Simulation summary

Calculations on the gas-phase dissociative ionization e⁻ + Mn(MeCp)(CO) → Mn(CO)⁺ + MeCp + 2 e⁻ with B2GP-PLYP-D3(BJ)//ωB97X-D3(BJ) (remark: not checked against measurements; spin-contaminated) yield a thermodynamic energy threshold E_thr at 0 K of 9.41 eV. Calculations on B bound to the Al vacancy in CoAl [#221] with r2SCAN+rVV10 on rescaled r2SCAN geometries (remark: not checked against measurements; run without spin, though r2SCAN would give the crystal moments) yield a log10 of the vacancy-to-host-atom ratio at which half of the boron is trapped at 100 °C of -63.9, a log10 of the vacancy-to-host-atom ratio at which half of the boron is trapped at 400 °C of -36.0 and a log10 of the vacancy-to-host-atom ratio at which half of the boron is trapped at 800 °C of -23.2. Calculations on the reaction MoF6 → MoF5* + F* on bare Ru(0001) (1.01 nm² cell) with r2SCAN+rVV10 (remark: this method missed its lab check on barriers) yield an activation energy from the adsorbed state of 0.05 eV and an energy of the transition state with respect to the separated reactants of -2.28 eV. With r2SCAN, we obtain for an O atom (bonded to 3 In; 3.23 Å from the defect) at an O vacancy (charge 0; the missing O was bonded to 4 In; nearest metals In at 1.7 Å, In at 1.9 Å, In at 2.4 Å, In at 2.7 Å and In at 3.6 Å) in amorphous oxide with a metal composition of In:Ga:Zn = 2:1:1 (remark: not checked against measurements; a learned potential made the glass; with the core hole its sign may differ) an initial-state ΔBE(O 1s) vs. the O mean in the defect-free film of -0.34 eV and a defect-induced initial-state shift in the O 1s binding energy of the same atom of 0.02 eV.